Computed values

Q: What does HSE06 hybrid DFT give for Y2Sc6AlGaN10 in C2 (remark: doubtful: the cell and its end members may not have kept one structure)?
A: The mixing energy relative to YSc<sub>3</sub>GaN<sub>5</sub> and YSc<sub>3</sub>AlN<sub>5</sub> in the Imm2 structure is -1.870 meV atom⁻¹.